zinc oxide, Ag–vacancy defect pair (Ag_{Zn}–Va_{Zn}), net spin moment: 1 μB for charge -2, 0 μB for charge -3 | r²SCAN (remark: the pair isn't bound at some charges; one charge would lose its carrier to a band; such energies were too low in their lab check) | vertical optical ionization energy, electron to the conduction band, initial charge state -3 0.35 eV | vertical photoluminescence energy for hole capture at charge -3 0.91 eV
amorphous oxide with a metal composition of In:Ga:Zn = 2:1:3, In atom (bonded to 6 O at 2.13 to 2.36 Å), pristine, quenched model 3 | LAK on r²SCAN geometries (remark: such values missed their lab check, which had only other elements; a learned potential made the glass; the sign means little, as η is near 1) | indium-115 quadrupolar coupling C_Q 115 MHz
divanadium nitride [P3̄1m, no. 162], Li diffusing by the vacancy mechanism, occupying the V lattice site, associated with a missing V atom | PBEsol on r²SCAN geometries (remark: not checked against measurements; a structure wasn't relaxed in its final electronic state) | solute–vacancy binding energy (positive = attractive) 0.47 eV
h-boron nitride, substitutional Be on the B site, at the measured lattice, charge -1, atom: B with 3 N at 1.40 to 1.47 Å, 2.5 Å from the defect | r²SCAN ΔSCF (remark: such values missed their lab check, which had only other elements) | ΔBE(B 1s) vs. defect-free bulk -1.41 eV | initial-state component of the boron 1s XPS chemical shift, referenced to the defect-free host -1.42 eV | screening contribution to the B 1s binding-energy shift with respect to the pristine crystal 0.01 eV
Si vacancy near the SiO₂/relaxed Si₀.₂₅Ge₀.₇₅(001) interface, in the Si₀.₂₅Ge₀.₇₅, 2.4 Å away from interface 1, site bonded to 2 germanium and 2 silicon atoms | HSE (remark: one site in one model; the defect moves or rebonds away from this site; its rebonding leaves an atom further out short of a bond) | net spin polarization N↑ − N↓ in charge state -4 0.00 μB | minimum cross-vacancy Si-Ge distance, q = -4 2.40 angstrom
Ge(100)-(2×1), with one H on each dimer atom, etch step (*Ge)GeCl3 → *GeCl + GeCl2(g) (GeCl2 leaving; once the site has reacted with 2 HCl), 1.28 nm² cell | transition-state theory on rev-vdW-DF2//r²SCAN+rVV10 (remark: r2SCAN+rVV10 missed its lab check on barriers; the products lie above the transition state) | decadic logarithm of the rate coefficient in s⁻¹ for passage over the barrier at 25 °C 4.2 | decadic logarithm of the rate coefficient in s⁻¹ for passage over the barrier at 250 °C 8.2 | decadic logarithm of the rate coefficient in s⁻¹ for passage over the barrier at 600 °C 10.3
gas-phase dissociation Co(vtms)(CO)2(NO)⁻ → Co(vtms)(CO)2 + NO⁻, vtms: vinyltrimethylsilane | ωB97M-V//ωB97X-D3(BJ) (remark: not checked against measurements; spin-contaminated) | dissociation energy at 0 K 2.05 eV
antipolar orthorhombic (Pbca) HfO2 with La on 12.5% of the cation sites and compensating vacancies on 3.12% of the O sites, with the dopants filling adjacent cation planes in turn, normal to the polar phase's b axis, stress-free, Hf28La4O62 cell | r²SCAN+rVV10 | ECN of La 6.8 | mean La bond length 2.395 angstrom | ECN of Hf 6.6 | mean Hf bond length 2.132 angstrom | ECN of O 3.3 | mean O bond length 2.144 angstrom
amorphous oxide with a metal composition of In:Ga:Zn = 1:4:1, O atom (bonded to 1 In, 2 Ga and 1 Zn; 2.94 Å from the defect) at interstitial H (charge +1; as a hydroxyl; nearest metals Ga at 2.4 Å, Ga at 2.4 Å, Zn at 2.4 Å, Ga at 2.8 Å and Zn at 3.1 Å) | r²SCAN (remark: not checked against measurements; a learned potential made the glass; without the cell's charged background, about 0.2 eV higher per unit of positive charge; with the core hole its sign may differ) | O 1s binding energy shift without final-state effects, relative to the O average in the defect-free film 0.23 eV | initial-state O 1s core-level binding energy shift relative to the same atom in the defect-free structure 0.27 eV
amorphous In-Zn-O with In:Zn = 1:5, O atom (neighbours Zn at 1.96 Å (which has 4 O), In at 2.09 Å (5 O), Zn at 2.12 Å (5 O), In at 2.19 Å (4 O); 3.59 Å from the defect) at an O vacancy holding one H (charge 0; as H on metal; the missing O was bonded to 3 In; nearest metals In at 2.1 Å, In at 2.2 Å, In at 2.8 Å, In at 3.5 Å and Zn at 3.6 Å) | HSE06 on r²SCAN geometries (remark: not checked against measurements; a learned potential made the glass; it may ionize in a larger cell; this form is never the stable one in HSE06) | ¹⁷O isotropic hyperfine coupling constant -55.3 MHz | smallest-magnitude principal component of the oxygen-17 hyperfine interaction -44.8 MHz | intermediate-magnitude principal value of the ¹⁷O hyperfine tensor -45.1 MHz | ¹⁷O HFC tensor principal value of greatest magnitude -76.0 MHz
Ag at the Ru(0001)/TiN(111) coincidence interface with N-terminated TiN, 1 solute per 1.01 nm², 16:13 surface unit cell match, twist angle 13.9°, TiN strain 0.3% and 0.3% | r²SCAN (remark: this method missed its lab check; an idealized interface, with no sites tried inside the TiN) | change in Griffith work of interfacial separation per solute atom (Rice-Wang, negative if embrittling), solute on the TiN fracture surface -0.72 eV | solute-induced change in the work of separation per unit area, with the solute left on the TiN fracture surface -0.11 J/m²
aq. reaction producing SnF₄ + Sn(OH)₄ from HF + Sn(OH)₃(OSnF₃), purely implicit solvation in pure water, undissociated molecules at 1 M | ωB97M-V/C-PCM//B3LYP-D4 (remark: checked against only a few measurements) | ΔG_rxn at 25 °C -2.0 kJ mol⁻¹
the gas-phase dissociative ionization e⁻ + TaCl4(Me-amd) → TaCl3(Me-amd) + Cl⁺ + 2 e⁻, Me-amd: N,N'-dimethylacetamidinato | PBE0-D3(BJ)//ωB97X-D3(BJ) (remark: not checked against measurements) | thermochemical threshold at 0 K 16.86 eV
interstitial H in amorphous InGaZnO4 (cooled at 3 K/ps), 168-atom sample no. 6 | HSE (remark: a learned potential made the glass; the activation energy is too high, to judge by measurements) | effective long-range hopping barrier with the deepest site as energy zero, charge +1 1.29 eV
theta-alumina, Si–Si defect pair (Si_{Al}–Si_{Al}), charge +1, spin 1/2, on the Al site with 4 O at a mean 1.77 Å and the Al site with 4 O at a mean 1.77 Å, about Cs symmetry, nucleus: O with 3 Al at 1.75 to 1.86 Å, 3.1 Å from the atom with the most spin | HSE (remark: this charge is never the stable one) | isotropic hyperfine parameter a for ¹⁷O -22.1 MHz | anisotropic ¹⁷O hyperfine coupling constant b (A∥ = a + 2b) -3.45 MHz | ¹⁷O CQ 3.33 MHz | quadrupole asymmetry parameter 0.13 | Voronoi atomic spin population ρ 0.039 electrons | s contribution to the site's PAW-sphere spin magnetisation 0.002 electrons
reaction of SiH₂I₂ with H₂O₂ to form SiHI₂OOH and H₂ in the gas phase | transition-state theory with Eckart tunneling on PW6B95-D3(BJ)//ωB97X-D3(BJ) (remark: the same calculation in ωB97M-V missed its lab check on rates) | log10 k_HPL at 100 °C (k in cm³/molecule/s) -32.3 | log10 k_HPL at 200 °C (k in cm³/molecule/s) -28.6 | log10 k_HPL at 300 °C (k in cm³/molecule/s) -26.1 | log10 k_HPL at 400 °C (k in cm³/molecule/s) -24.3